compound; case; method; remark; initial-state In 1s binding-energy shift (relative to its element's mean in the defect-free film) [eV]; initial-state In 1s binding-energy shift (relative to the same atom without the defect) [eV]
non-crystalline InGaZnO₄ formed by cooling at 270 kelvin per picosecond; "In atom (with a share of the trapped electrons; neighbours O at 2.05, 2.13 and 2.18 Å; nearest metal In at 2.80 Å; 4.16 Å from the defect) at an O vacancy holding one H (charge -1; as H on metal; the missing O was bonded to 2 In and 2 Ga; nearest metals Ga at 1.8 Å, Ga at 2.3 Å, In at 2.5 Å, Zn at 3.4 Å and In at 3.5 Å)"; r2SCAN meta-GGA; "not checked against measurements; a learned potential made the glass; the structure isn't a minimum in HSE06; it may ionize in a larger cell; metals trap two of the electrons, and in HSE06 such forms are almost never as stable as charge +1; includes a lasting rearrangement of the glass; without the cell's charged background, about 0.2 eV higher per unit of positive charge; with the core hole its sign may differ"; 0.09; 0.55